DFT results

harmonic transition-state theory on r2SCAN+rVV10//rev-vdW-DF2 run on the reaction Al(C2H5)3Br* + TaBr4* → Al(C2H5)2Br* + Ta(C2H5)Br4* on Al-terminated Al3Ta(110) (remark: the same calculation in rev-vdW-DF2 missed its lab check on barriers; the barrier may be too low, as DFT didn't follow the whole path) finished: base-10 logarithm of the per-site forward rate constant in s⁻¹ at 200 °C and unit coverages = -7.1, base-10 logarithm of the per-site forward rate constant in s⁻¹ at 300 °C and unit coverages = -3.7, base-10 logarithm of the per-site forward rate constant in s⁻¹ at 400 °C and unit coverages = -1.3, log10 of the reverse rate coefficient in s⁻¹ per surface site at 300 °C, for unit coverages of the reacting species = -1.4
ωB97M-V/C-PCM//B3LYP-D4 run on reaction in water in which H2O2, acting with NH3, oxidizes the Ge–Si bond of Ge(SiH3)(OH)2-SiH3 (a molecular model of SiGe), nonconcerted oxidation, 3 additional explicit H₂O, 1 M preformed etchant complex (remark: this method missed its lab check; the change with temperature is unreliable; ωB97M-V's barriers for Ge and SiGe are far above those from measured etch rates) finished: log10 k (Eyring, per bond, k in s⁻¹, 80 °C, 1 M preassociated etchant) = 1.4
r2SCAN run on amorphous InGaZnO4 (a-InGaZnO4), Zn atom (neighbours O at 1.90, 1.96 and 1.98 Å; nearest metal Zn at 3.14 Å; 2.8 Å from the defect) at interstitial H (charge +1; as a hydroxyl; nearest metals Zn at 2.3 Å, Ga at 2.4 Å, Zn at 2.8 Å, In at 3.0 Å and Ga at 3.1 Å) (remark: such values missed their lab check; a learned potential made the glass; the structure isn't a minimum in HSE06; includes a lasting rearrangement of the glass) finished: C_Q(⁶⁷Zn) = 33.6 MHz, quadrupolar asymmetry parameter η_Q = 0.63
PBEsol ΔSCF on r2SCAN+rVV10 geometries run on bare RuAl (110) substrate, Cl atom (bonded to Hf, and to Ru of the surface; one of 4 alike) of intact adsorbed HfCl4, coverage 1.00 × 10¹⁴ cm⁻² (remark: its lab check passed, but had no case like this; at best metastable, as a reacted form is lower) finished: Cl 2p3/2 core-level binding energy (CLBE, Fermi-level reference, aligned to one measured peak) = 198.78 eV
r2SCAN+rVV10//rev-vdW-DF2 run on SiHF2 adsorbed on Si-terminated C54-TiSi2(111) (remark: the same calculation in rev-vdW-DF2 missed its lab check) finished: formation energy referenced to gas-phase HF, SiH4 and H2 = -3.04 eV
r2SCAN molecular dynamics run on Si(100)-(2×1) surface with all dimers doubly occupied by F (one per dimer atom), one impact of a neutral 15 eV Ar atom, incident along the normal, aimed at a point 0.1 Å from the highest atom, which is F, on a line that passes 0.11 Å from F 1.5 Å above the top and 0.60 Å from Si at the top, slab at 0 K (remark: not checked against measurements; the total energy wasn't well conserved; one trajectory, not a mean) finished: KE of reflected Ar = 0.48 eV, kinetic energy of reflected argon normalised to its impact energy (E/E_0) = 3.2 %
rev-vdW-DF2 run on amorphous SiO2 with 4.1 OH per nm², band of the antisymmetric deformation of CH3 bonded to N (4 modes per cell) at the reacting site after the step O-H* + O-Hf(C5H5)(NMe2)2* → (O)2Hf(C5H5)(NMe2)* + HNMe2 (earlier: HfCp(NMe2)3 binds at O-H and loses NMe2 as HNMe2), 1.5 nm² cell (remark: not checked against measurements; one small patch, and a learned potential made the glass; the product may have lower forms) finished: IR intensity per cell with the field normal to the surface = 6.5 km/mol
ωB97M-V//PBE0-D3(BJ) run on gas-phase reaction ZnMe(tBu) → ZnMe + tBu (remark: this method missed its lab check) finished: bond dissociation enthalpy (BDE) at 298 K = 248.1 kJ mol⁻¹, ΔG (298 K, 1 bar) = 195 kJ mol⁻¹, ΔG (500 K, 1 bar) = 158 kJ mol⁻¹, ΔG (700 K, 1 bar) = 121 kJ mol⁻¹